[DFT-r2SCAN] AlPt4La (Cmmm): formation enthalpy = -1.10 eV atom⁻¹